compound, space group, case, method, remark, static dielectric constant, measured
gamma-TaNO, -, uniaxial [001] strain of -1.5%, r2SCAN, -, 35.3, -
ZnMg5S2Te4, Cm, -, PBEsol, -, 8.5, -
Li4Cs2PSb, Pmm2, -, r2SCAN+D4, doubtful, 11.5, -
LiRb2Cs3Sb2, R-3m, -, r2SCAN, -, 13.8, -
Ag2ScInS4, I-4, -, PBEsol, -, 10.2, -
CsNbBr6, R-3m, on the lattice of CsNbCl6, r2SCAN, -, 12.6, -
Hf2SrBa3S8, C2, -, r2SCAN, -, 9.7, -
Ba5Sb4, Cmce, -, r2SCAN, doubtful, 19.0, -
TeSO6, R-3, on the lattice of TeSeO6, r2SCAN, doubtful, 33.6, -
Ge2N2O, Cmc21, uniaxial [010] strain of +1%, PBEsol, -, 7.6, -
Ca3SrS4, Cmmm, -, r2SCAN, -, 11.0, -
HgZn3S3Se, R3m, -, PBEsol, doubtful, 11.7, -
cadmium sulphide, P42/mnm, uniaxial [110] strain of -3.6%, r2SCAN+D4, -, 8.5, "unstrained CdS (wurtzite, zincblende): static permittivity 8.9 (300 K)"
KC, P-62m, -, r2SCAN, -, 7.5, -
NaGaSe2O8, C2/m, -, PBEsol, -, 8.7, -
scandium tantalate, C2/m, -, PBEsol, -, 17.4, -
ZrIn2MgN4, I-42m, -, PBEsol, -, 11.9, -
15R-SiC, R3m, at 20 GPa, PBEsol, -, 10.3, "SiC (15R, R3m) at ambient pressure: static permittivity 9.7 (in the basal plane)"
Zn5CdS5Se, P3m1, -, r2SCAN, -, 8.9, -
MgZn4SeTe4, Imm2, -1.2% uniaxial strain along [001], PBEsol, doubtful, 10.7, -
ZnMgCl4, I-4, -, r2SCAN, -, 4.4, -
AlKSbH, R3m, -1% (0001) biaxial strain, PBEsol, -, 10.0, -
Zn2BaCs2Se4, C2/m, -, PBEsol, -, 10.8, -
Pb2TlKCl6, R3, "+3% equibiaxial strain in (10-10), other strain components zero", PBEsol, -, 25.6, -